DFT results

compound; symmetry; case; lab value; theory; remark; result
Fe2PtNi; Cmmm; Co substituting for Ni, 12.5% Co; -; LDA; -; "density of states within about 0.4 eV of the Fermi level 0.861 states/eV per atom; spin polarisation near the Fermi level -46.26 %; net spin moment of the cell 52.92 μB; largest spin moment on one atom 2.764 μB"
trigonal ordered MoS0.25Se1.75; P3m1, No. 156; neutral interstitial molybdenum, 36-atom supercell, referenced to the pure elements; -; PET-OMat-S (machine-learned potential); doubtful: it includes the strain energy of another functional's geometry; formation energy 4.18 eV
trigonal GaAl2PAs2; P3m1, No. 156; (11-20) face, d_slab = 5.9 Å; -; HSE06@PBE; -; electron affinity 4.81 eV
wurtzite cadmium telluride; -; (11-20) face, d_slab = 6.9 Å; -; PBEsol; -; surface energy 0.25 J/m²
tetragonal ordered In0.5Al0.5N; I-42d, No. 122; -; In0.5Al0.5N (alloy, wurtzite, P63mc): optical gap 2.56 eV (film, sputtered on sapphire, degenerate n-type 10^20-10^21 cm-3, Burstein-Moss shifted); HSE06@PBE; -; "computed widest gap near the Fermi level 2.356 eV; computed gap between filled and empty levels 2.356 eV"
orthorhombic TaPtAl2; Pmc21, No. 26; (010) face, d_slab = 11.3 Å; -; r²SCAN; doubtful: it includes the strain energy of another functional's geometry; surface energy 2.39 J/m²
TaNbCN; R3m; (11-20) surface, 4.7 Å film; -; PBE; -; work function 4.14 eV
hexagonal ordered Ta0.5Nb0.5N; P-6m2, No. 187; (11-20) face, d_slab = 5.9 Å; -; SevenNet-0 (machine-learned potential); -; surface energy 2.09 J/m²
BaSrF4; R-3m; (11-20) surface, 4.3 Å film; -; HSE06@PBE; -; computed band gap 7.72 eV
WMo3S2Se6; P3m1; neutral Se vacancy (site 4 of 6), 36-atom cell, from the pure elements; -; LDA; doubtful: it includes the strain energy of another functional's geometry; formation energy 3.04 eV
monoclinic Ir4Ni4Ge3Si5; Pm, No. 6; -; -; PET-OMat-S (machine-learned potential); -; volume 14.0 Å³ per atom
NbMoSe4; P-6m2; Bi substituting for Se (next to 3 Mo), 6.25% Bi; -; PBE+D3(BJ); doubtful; density of states within about 0.4 eV of the Fermi level 0.525 states/eV per atom
rhombohedral Ti2CN; R-3m, No. 166; (11-20) face, d_slab = 7.6 Å; -; PBE; -; density of states within about 0.2 eV of the Fermi level 0.345 states/eV per atom
hexagonal Na6SbBi; P-6m2, No. 187; (11-20) face, d_slab = 10.9 Å; -; PBE; -; electron affinity 3.12 eV
Mg4SnSi3N8; P3m1; -; -; PET-OMAD-S+D3(BJ) (machine-learned potential); -; elastic Debye temperature 668.6 K
trigonal MoSi3C4; P3m1, No. 156; neutral vacancy on the silicon sublattice (site 3 of 3), 32-atom supercell, referenced to the pure elements; -; r²SCAN; -; formation energy 5.52 eV
tetragonal YSc2InN4; I-4m2, No. 119; (100) face, d_slab = 6.9 Å; -; r²SCAN; -; electron affinity 2.62 eV
Rb2MgZnH6; Fm-3m; -; -; PBEsol; -; volume 12.6 Å³ per atom
orthorhombic W2TaMo; Ama2, No. 40; -; -; PBE; doubtful: it includes the strain energy of another functional's geometry; formation energy 0.10 eV per atom
ordered Sc0.5In0.5N; -; (010) film, ca. 9 Å thick, outermost scandium exchanged for aluminum; -; PBEsol; -; "mean distance to the nearest neighbour 2.163 Å; height between the outermost atoms 6.847 Å; distance from a replaced site to the nearest atom of the rest of the film 1.993 Å"
titanium monosulfide; -; (11-20) film, with a thickness of about 11 Å; -; AM05; -; work function 3.53 eV
zinc-blende GaN; F-43m; Sn substituting for Ga, 1 in 16; -; PBEsol; -; "lattice constant a 4.541 Å; mean distance from the doped site to its 4 nearest neighbours 2.091 Å; change in volume per atom 2.981 %"
Si3C; P-4m2; neutral C-on-Si antisite (next to 2 C), under +1.2% of biaxial strain in the (001) plane, 32-atom cell; -; PBEsol; -; density of states within about 0.4 eV of the Fermi level 0.141 states/eV per atom
tetragonal lithium thiogallate; I-42d, No. 122; (110) face, d_slab = 10.0 Å; -; optB88-vdW; doubtful: it includes the strain energy of another functional's geometry; surface energy 0.68 J/m²
Ba2LaTaO6; C2/m; (010) surface, 9.2 Å film; -; HSE06@PBE; -; ionization energy 6.24 eV
hexagonal dihafnium sulfide; P63/mmc, No. 194; neutral carbon at an interstitial site, 24-atom supercell, Hf-rich conditions; -; PBEsol; -; formation energy -1.86 eV
hexagonal manganese diboride; P6/mmm, No. 191; neutral vacancy on the boron sublattice, 24-atom simulation cell; -; revTPSS; -; "density of states within about 0.4 eV of the Fermi level 0.300 states/eV per atom; net spin moment of the cell 0.000 μB; largest spin moment on one atom 2.179 μB"
tetragonal Pb3S2Se; I4/mmm, No. 139; (110) face, d_slab = 9.0 Å; -; PBE0@PBE; -; ionization energy 5.02 eV
trigonal ordered GaSe0.25S0.75; P3m1, No. 156; neutral vacancy on the gallium sublattice (site 1 of 4), 32-atom supercell, referenced to the pure elements; -; PET-MAD-S 1.6+D3(BJ) (machine-learned potential); -; formation energy 2.80 eV
beta-germanium nitride; P63/m, No. 176; (0001) face, d_slab = 4.6 Å; -; PBE; doubtful: it includes the strain energy of another functional's geometry; surface energy 2.02 J/m²
hexagonal SbTaS2Se2; P-6m2, No. 187; neutral antimony antisite on the selenium site, 24-atom supercell, referenced to the pure elements; -; rev-vdW-DF2; doubtful: it includes the strain energy of another functional's geometry; formation energy 1.31 eV
cubic nickel ditelluride; Pa-3, No. 205; neutral vacancy on the tellurium sublattice, 24-atom supercell, Te-rich conditions; -; SevenNet-l3i5 (machine-learned potential); -; formation energy 0.94 eV